DFT results

Calculations on BiSb (F-43m) with DFT (PBE) yield a density of states within about 0.2 eV of the Fermi level of 0.493 states/eV per atom and a mean Fermi velocity of 5.617 10⁵ m/s.
With DFT (PBE), we obtain for Hf2Ti3CN4 (No. 160) (-1% biaxial strain in the (0001) plane) a density of states within about 0.2 eV of the Fermi level of 0.364 states/eV per atom, an energy relative to the unstrained cell of 3.417 meV/atom and a mean in-plane stress, positive in tension of -5.105 GPa.
With PBE+D3(BJ), we obtain for NaZn2 (No. 191) a density of states within about 0.2 eV of the Fermi level of 0.307 states/eV per atom and a mean Fermi velocity of 10.09 10⁵ m/s.
Calculations on NbMoRu2 (No. 123) (+0.75% biaxial strain in the (100) plane) with MS2 yield a density of states within about 0.2 eV of the Fermi level of 1.079 states/eV per atom, an energy relative to the unstrained cell of 2.581 meV/atom and a mean in-plane stress, positive in tension of 3.646 GPa.
Calculations on V6SnSb (No. 200) (+2% biaxial strain in the (110) plane, other dimensions held) with DFT (PBE) yield a density of states within about 0.2 eV of the Fermi level of 0.996 states/eV per atom, an energy relative to the unstrained cell of 12.91 meV/atom and a mean in-plane stress, positive in tension of 6.710 GPa.
With r2SCAN meta-GGA, we obtain for BaMn2SbBi (P3m1) a density of states within about 0.2 eV of the Fermi level of 0.160 states/eV per atom and a largest spin moment on one atom of 4.041 μB.
With SCAN, we obtain for Hf2Zr2Si3Ge (Pm) (+2.4% biaxial strain in the (001) plane, other dimensions held) a density of states within about 0.2 eV of the Fermi level of 0.264 states/eV per atom.
Calculations on TaTiN2 (No. 44) with r2SCAN meta-GGA yield a density of states within about 0.2 eV of the Fermi level of 0.622 states/eV per atom.
With DFT (PBE), we obtain for kesterite-type CNTSe a density of states within about 0.2 eV of the Fermi level of 0.729 states/eV per atom.
Calculations on MgFeO2 (R-3m) with SCAN yield a density of states within about 0.2 eV of the Fermi level of 0.433 states/eV per atom, a mean Fermi velocity of 2.000 10⁵ m/s, a spin polarisation near the Fermi level of -100 % and a largest spin moment on one atom of 3.640 μB.
With RPBE, we obtain for CoNiGeSi (No. 4) (-3% biaxial strain in the (010) plane) a density of states within about 0.2 eV of the Fermi level of 0.461 states/eV per atom.
With WC, we obtain for zinc blende titanium nitride a density of states within about 0.2 eV of the Fermi level of 0.427 states/eV per atom, a mean Fermi velocity of 5.138 10⁵ m/s, a shear modulus (Hill average) of 85.18 GPa, a Young's modulus (Hill average) of 225.7 GPa and an energy relative to the rocksalt structure of 370.2 meV/atom. In the lab, TiN (Fm-3m) shows a shear modulus of 173 GPa (Brillouin scattering) and a Young's modulus of 450 GPa (298 K).
Calculations on SrCaAu4As4 (C2/m) with DFT (PBE) yield a density of states within about 0.2 eV of the Fermi level of 0.186 states/eV per atom.
Calculations on FeB-type HfSi (Pnma) with RPBE yield a density of states within about 0.2 eV of the Fermi level of 0.215 states/eV per atom.
With BLYP, we obtain for hcp Mg (P63/mmc) (remark: doubtful) a density of states within about 0.2 eV of the Fermi level of 0.388 states/eV per atom.
Calculations on yttrium monosulfide (No. 225) (on the lattice of YSe) with rSCAN yield a density of states within about 0.2 eV of the Fermi level of 0.521 states/eV per atom and a mean Fermi velocity of 7.807 10⁵ m/s.
Calculations on MnGa2PbO6 (P-6m2) with revTPSS yield a density of states within about 0.2 eV of the Fermi level of 0.120 states/eV per atom, a spin polarisation near the Fermi level of 23.10 % and a largest spin moment on one atom of 3.607 μB.
Calculations on HfZrC2 (No. 166) (on the lattice of HfTiC2) with DFT (PBE) yield a density of states within about 0.2 eV of the Fermi level of 0.138 states/eV per atom.
With DFT-LDA, we obtain for HgBa2CuO4 (P4/mmm) (-1.5% biaxial strain in the (001) plane) a density of states within about 0.2 eV of the Fermi level of 0.126 states/eV per atom, an energy relative to the unstrained cell of 4.845 meV/atom and a mean in-plane stress, positive in tension of -3.042 GPa.
Calculations on Au3CuSn4 (C2/m) (+1% biaxial strain in the (001) plane) with DFT (PBEsol) yield a density of states within about 0.2 eV of the Fermi level of 0.331 states/eV per atom, an energy relative to the unstrained cell of 1.435 meV/atom and a mean in-plane stress, positive in tension of 1.174 GPa.
Calculations on Ag2CuIn (No. 156) (at 2.5 GPa) with DFT (PBEsol) (remark: doubtful: the k-mesh, or the interpolation on it, may be too coarse) yield a density of states within about 0.2 eV of the Fermi level of 0.243 states/eV per atom and a mean Fermi velocity of 10.62 10⁵ m/s.
With rVV10, we obtain for hafnium carbide (No. 156) a density of states within about 0.2 eV of the Fermi level of 0.361 states/eV per atom.
With DFT-LDA, we obtain for ZrVSi2 (No. 11) a density of states within about 0.2 eV of the Fermi level of 0.637 states/eV per atom.
Calculations on CuCoAl2 (No. 225) with SCAN yield a density of states within about 0.2 eV of the Fermi level of 0.508 states/eV per atom and a mean Fermi velocity of 5.612 10⁵ m/s.
With revTPSS, we obtain for Fe2CoZn (P4/mmm) (on the lattice of Fe2CoAl) a density of states within about 0.2 eV of the Fermi level of 0.509 states/eV per atom, a mean Fermi velocity of 3.622 10⁵ m/s, a spin polarisation near the Fermi level of -57.57 % and a largest spin moment on one atom of 2.598 μB.
With LAK, we obtain for Pd3Ru2PtSi3 (No. 38) a density of states within about 0.2 eV of the Fermi level of 0.497 states/eV per atom.
Calculations on InBP2 (No. 160) (-2% biaxial strain in the (0001) plane) with PBE+D3 yield a density of states within about 0.2 eV of the Fermi level of 0.152 states/eV per atom, a mean Fermi velocity of 3.969 10⁵ m/s, an energy relative to the unstrained cell of 6.145 meV/atom and a mean in-plane stress, positive in tension of -2.529 GPa.
With DFT (PBE), we obtain for CoAgCu6 (P4/mmm) (-3% biaxial strain in the (001) plane) (remark: doubtful) a density of states within about 0.2 eV of the Fermi level of 0.614 states/eV per atom and a mean in-plane stress, positive in tension of -4.709 GPa.
With DFT (PBEsol), we obtain for TaTiSi2 (No. 166) (on the lattice of WTiSi2) a density of states within about 0.2 eV of the Fermi level of 0.567 states/eV per atom and a mean Fermi velocity of 4.192 10⁵ m/s.
Calculations on C40 vanadium disilicide (No. 181) (-1.6% uniaxial strain along [11-20]) with DFT (PBEsol) yield a density of states within about 0.2 eV of the Fermi level of 0.588 states/eV per atom, an energy relative to the unstrained cell of 3.991 meV/atom and a uniaxial stress, positive in tension of -6.293 GPa.
Calculations on Pb2FeNbO6 (No. 123) (+0.8% biaxial strain in the (001) plane) with SCAN yield a density of states within about 0.2 eV of the Fermi level of 0.106 states/eV per atom, a spin polarisation near the Fermi level of -58.35 % and a largest spin moment on one atom of 4.105 μB. In experiments on unstrained PbFe0.5Nb0.5O3 (alloy, rhombohedral perovskite, R3), the ordered moment is 0.8 μB (polycrystal, for Fe, 77 K, neutron diffraction).
Calculations on HfVW (No. 74) with DFT (PBEsol) yield a density of states within about 0.2 eV of the Fermi level of 1.224 states/eV per atom.